When NaBaTiBiO6 (F-43m) (-1% biaxial strain in the (001) plane) is calculated with r2SCAN meta-GGA (remark: doubtful: two programs disagree under PBEsol), the calculated lowest direct bandgap is 1.296 eV.

When ScCrO4 (I41/amd, No. 141) (no spin) is calculated with SCAN, the electronic density of states near the Fermi level (within about 0.4 eV) is 0.781 states/eV per atom.

When Ta2WMo5 (I4/mmm) is calculated with optB88-vdW, the volume is 16.4 A^3/atom.

When Li3TaO4 (Pmn21, No. 31) (at 5 GPa) is calculated with GLLB-SC (remark: doubtful), the harmonic mean of the directional hole effective masses is 2.607 mₑ.

We ran PET-MAD-S 1.6 (machine-learned potential) on ScTaRuIn (P4mm, No. 99) and found that its lowest optical-branch frequency at the BZ center (negative for an imaginary mode) is 79.51 cm^-1.

When CuNi (Pmma, No. 51) is calculated with SevenNet-l3i5 (machine-learned potential), the E_form is 0.03 eV/atom.

When SnPtS3Te (P3m1, No. 156) (+0.8% uniaxial strain along [11-20]) is calculated with r2SCAN+rVV10, the a-axis length is 3.688 Å, the cell parameter along the c axis is 11.66 Å, the D_calc is 6.463 g/cm^3, the average nearest-neighbour interatomic distance is 2.551 Å, the d_min(Pt–first shell) is 2.420 Å and the largest Pt–ligand distance in the first coordination shell is 2.432 Å.

When Hf5Ru3 (P4/mmm, No. 123) is calculated with HSE06 hybrid DFT, the calculated band gap is 0.00 eV.

We ran r2SCAN meta-GGA on V4Cr (R-3m) (-2% uniaxial strain along [0001]) and found that its average transverse strain is 0.844 %.

When Ti2NbNi3Cu3Al3 (Imm2) (at 10 GPa) is calculated with r2SCAN meta-GGA, the a-axis length is 4.117 Å, the lattice parameter b is 12.36 Å, the cell parameter along the c axis is 5.864 Å, the D_calc is 7.083 g/cm^3, the average nearest-neighbour interatomic distance is 2.495 Å and the d_min(Ti–first shell) is 2.494 Å.

When Co2PtSiGe (Amm2, No. 38) is calculated with AM05, the magnetic moment is 0.00 μ_B/atom.

When ordered SnS0.2Te0.8 (R-3m, No. 166) (at 8 GPa) is calculated with N12, the volume is 25.9 A^3/atom.

When CaCoS2O8 (C2/m, No. 12) (-0.5% uniaxial strain along [100]) is calculated with evGW@r2SCAN, the calculated band gap is 7.99 eV.

We ran HSE06 hybrid DFT on MoVPt2Se8 (P2, No. 3) (remark: doubtful) and found that its maximum site-projected spin moment is 1.804 μB.

When KBiHfTiO6 (F-43m, No. 216) is calculated with GW (G0W0 from PBE), the calculated band gap is 1.77 eV.

When ordered SnS0.25Se0.5Te0.25 (P4/mmm, No. 123) is calculated with r2SCAN meta-GGA, the D_calc is 5.890 g/cm^3, the average nearest-neighbour interatomic distance is 2.949 Å, the a-axis length is 4.300 Å, the cell parameter along the c axis is 12.08 Å and the mean Sn-site bond distance (CN = 6) is 3.035 Å.